Calculated properties

[r²SCAN+D3(BJ)] Ni2PtPdTe8 (space group C2/m, #12): average distance d_avg from Pt to the 6 nearest atoms = 2.684 Å, average distance d_avg from Pd to the 6 nearest atoms = 2.693 Å
[DFT (r2SCAN)] Ta2O5 (space group Pmmn, #59), +3% uniaxial strain along [010], other dimensions held: mean NN distance = 1.951 Å, d_min(O–first shell) = 1.928 Å, longest O–neighbour distance in the first coordination sphere = 2.276 Å
[hybrid DFT (HSE06)] Ga2Al3P2Sb3 (space group R3m), at 6 GPa: lowest q = 0 optical phonon frequency ν_opt (minus sign if imaginary) = 36.06 1/cm
[rev-vdW-DF2] Bi2S2Te (space group C2/m, #12), +1.5% uniaxial strain along [100], other dimensions held: lowest q = 0 optical phonon frequency ν_opt (minus sign if imaginary) = 44.65 1/cm
[DFT (LDA)] YGe2 (space group P6/mmm, #191): V/N = 20.3 A^3/atom
[HSE06+D3] TiHf2S6 (space group P-3m1, #164), -1% biaxial strain in the (0001) plane: lowest q = 0 optical phonon frequency ν_opt (minus sign if imaginary) = 14.71 1/cm
[DFT (r2SCAN)] BaMgCd (space group P-6m2): DOS near EF (about ±0.2 eV) = 0.972 states/eV per atom, average band velocity magnitude at EF = 3.897 10⁵ m/s, orientationally averaged unscreened plasma frequency = 3.919 eV, Drude ħω_p (ab-plane component) = 4.244 eV, free-carrier plasma energy in the c direction = 3.171 eV, (ρλ)_avg over directions = 16.25 10⁻¹⁶ Ω m²
[MACE-MPA-0 (machine-learned potential)] RhIrMo2 (space group I4/mmm, #139) (remark: without LO-TO splitting): highest Γ-point phonon frequency = 179 1/cm
[DFT-PBEsol] Zn3Hg3Cd2S8 (space group P3m1, #156): heat of formation = -0.51 eV/atom
[PET-OMat-S (machine-learned potential)] HfTi2InC (space group P4/mmm): single-crystal elastic constant C44 = 63.69 GPa, Poisson's ratio (Voigt–Reuss–Hill average) = 0.261, longitudinal acoustic velocity (polycrystalline average) = 5.543 km s⁻¹, S-wave velocity of the polycrystalline material = 3.154 km s⁻¹, Debye temperature (elastic) = 411.1 K
[HSE12s] GaSc3C (space group P63/mmc, #194), on the lattice of Sc3GaO (remark: doubtful): DOS near EF (about ±0.2 eV) = 0.164 states/eV per atom
[BEEF-vdW] 1T-TaSe2 (space group P-3m1), -0.8% uniaxial strain along [11-20]: DOS near EF (about ±0.2 eV) = 0.550 states/eV per atom, average band velocity magnitude at EF = 4.870 10⁵ m/s, elastic strain energy = 0.571 meV per atom, uniaxial stress (tension positive) = -0.942 GPa